Calculated properties

r2SCAN run on IrRuHfSc (F4̄3m) finished: elastic shear modulus = 99 GPa, E = 253 GPa
r²SCAN+rVV10 run on Sr2PaP3 (Immm) finished: elastic shear modulus = 43 GPa, E = 106 GPa
r2SCAN run on Ru3V2O10 (P42/mnm) finished: elastic shear modulus = 107 GPa, E = 282 GPa
r²SCAN+U run on TiPt₂O₆ (C2/m) finished: elastic shear modulus = 61 GPa, E = 164 GPa
r2SCAN run on Y2W3O12 (R-3c) finished: elastic shear modulus = 15 GPa, E = 41 GPa
PBEsol run on Sr₂AgSc₂Ge₂VO₁₂ (I4₁/acd) finished: elastic shear modulus = 53 GPa, E = 137 GPa
r2SCAN run on ScGaAs2 (Cmc21) finished: elastic shear modulus = 37 GPa, E = 93 GPa
r2SCAN run on Pd₂Ru₉Li (P6̄m2) finished: elastic shear modulus = 107 GPa, E = 278 GPa
r²SCAN+U run on Fe₂OF₃ (Amm2) finished: elastic shear modulus = 47 GPa, E = 126 GPa
r2SCAN run on BaLa2MnSe5 (I4/mcm) finished: elastic shear modulus = 25 GPa, E = 65 GPa
r2SCAN run on Ga₄Zn₉Te₁₁ (Cm) finished: elastic shear modulus = 25 GPa, E = 63 GPa
r2SCAN run on AlC₆As (P6₃mc) finished: elastic shear modulus = 5 GPa, E = 14 GPa